{"compound": "wurtzite GaN co-doped with Mg (8.33% of cation sites) and Hf (8.33% of cation sites)", "system": "(0001)-oriented film at 0% biaxial strain, single Ga40Mg4Hf4N48 special quasirandom structure", "method": "r2SCAN", "remark": "not checked against measurements", "electromechanical coupling kt² [%]": 3.9}
{"compound": "the gas-phase dissociative ionization e⁻ + IrMe(CO) → IrMe⁺ + CO + 2 e⁻", "method": "B2GP-PLYP-D3(BJ)//ωB97X-D3(BJ)", "remark": "not checked against measurements; includes a large, rough spin-orbit shift", "thermochemical threshold energy at 0 K [eV]": 10.84}
{"compound": "monoclinic HfO2", "space_group": "P21/c", "system": "(C_O–H_i) defect complex, q = +3, 3-fold coordinated O site, host O–Hf bond lengths 2.04–2.14 Å", "method": "r2SCAN", "Bader charge of O (one atom 4.2 Å from the defect's centre) [e]": -1.31, "Bader charge of O (one atom 4.4 Å from the defect's centre) [e]": -1.32}
{"compound": "InGaZnO4", "space_group": "P2/m", "system": "N on O's site, with its cations ordered, on the O site with 2 Ga + 2 Zn neighbours at a mean 2.03 Å, net spin 1 μB at charge 0 and 0 μB at charge -1", "method": "HISS", "remark": "this method missed its lab check", "transition level above valence band (0/-1) [eV]": 2.80, "transition level below conduction band (0/-1) [eV]": 1.25}
{"compound": "the gas-phase dissociation Pt(CO)2(NH3)⁺ → Pt(CO)(NH3) + CO⁺", "method": "ωB97M-V//ωB97X-D3(BJ)", "remark": "not checked against measurements", "dissociation energy at 0 K [eV]": 7.50}
{"compound": "Sr-substituted polar orthorhombic HfO2 with Sr on 3.12% of cation sites and 1.56% of the O sites vacant to compensate it", "system": "on a (111) polar-phase template at -1% epitaxial strain, in its own energetically favored orientation, one Hf31SrO63 quasirandom configuration", "method": "r2SCAN+rVV10", "volume per cation site [Å³]": 32.97, "mean in-plane stress (positive if tensile) [GPa]": -4.0}
{"compound": "Si dangling bond (backed by two O and one Si) with B in place of the Si near the interface of SiO2 on Si0.75Ge0.25(110) strained to Si", "system": "1.4 Å deep in a-SiO2, measured from interface 1", "method": "HSE06", "remark": "one site in one model; not checked against measurements", "passivation reaction energy (negative if exothermic) exchanging atoms with α-rhombohedral B and Si (Fermi level at mid-gap of Si0.75Ge0.25) [eV]": -1.06}
{"compound": "gas-phase dissociative electron attachment e⁻ + TaCl4(NEtMe) → TaCl3(NEtMe) + Cl⁻", "method": "PBE0-D3(BJ)//ωB97X-D3(BJ)", "remark": "not checked against measurements", "thermochemical threshold energy at 0 K [eV]": 0.24}
{"compound": "rhombohedral AlLaO3", "space_group": "R-3c", "system": "copper diffusing interstitially, path: the lowest for long-range travel, charge +1", "method": "PBEsol", "remark": "rough, as the host's stress is far from linear; a rival form or path lies close; an unconfirmed saddle; not checked against measurements", "lowest principal value of the saddle's elastic dipole less the ground state's orientation average (positive if it expands the crystal) [eV]": 0.0, "middle principal value of the saddle's elastic dipole less the ground state's orientation average (positive if it expands the crystal) [eV]": 2.6, "highest principal value of the saddle's elastic dipole less the ground state's orientation average (positive if it expands the crystal) [eV]": 10.4}
{"compound": "rutile TiO2", "space_group": "P42/mnm", "system": "vacancy of Ti, charge -1, spin 1/2, about C1 symmetry, nucleus: O with 3 Ti at 1.95 to 1.97 Å, 3.45 Å from the atom with the most spin", "method": "r2SCAN on HSE06 geometries", "remark": "this charge is never the stable one; the state is in doubt", "quadrupole coupling eQVzz/h of ¹⁷O [MHz]": 1.50, "net spin on the atom (in its Voronoi cell) [electrons]": 0.022}
{"compound": "amorphous SiO2 surface with an OH density of 4.1 nm⁻²", "system": "reaction RuCpEt(CO)2 → Ru(C5H5)Et(CO)* + CO (RuCpEt(CO)2 = dicarbonyl(cyclopentadienyl)(ethyl)ruthenium) at a full inhibitor layer of (dimethylamino)trimethylsilane (bound by SiMe3(NMe2) + H* → SiC3H9* + C2H7N; 2.8 per nm²), surface cell area 1.45 nm², p = 10 Pa", "method": "transition-state theory on ωB97M-V//r2SCAN+rVV10", "remark": "not checked against measurements; from a constrained structure, not a true saddle; one patch of a glass that a learned potential made; the final products' energy is unknown; the slab has a lower form; with estimated vibrations", "log10 of the net rate per site in s⁻¹, ignoring competing reactions (150 °C)": -44.4, "log10 of the net rate per site in s⁻¹, ignoring competing reactions (250 °C)": -36.1, "log10 of the net rate per site in s⁻¹, ignoring competing reactions (350 °C)": -30.5}
{"compound": "(Al, Y)-codoped HfO2 in the antipolar Pbca structure (6.25% and 6.25% cation substitution, respectively, with compensating vacancies at 3.12% of O sites)", "system": "stress-free, Hf28Al2Y2O62 SQS supercell, one configuration", "method": "PBEsol", "remark": "not checked against measurements", "shortest edge of the pseudocubic cell [Å]": 5.011, "middle edge of the pseudocubic cell [Å]": 5.049, "longest edge of the pseudocubic cell [Å]": 5.197}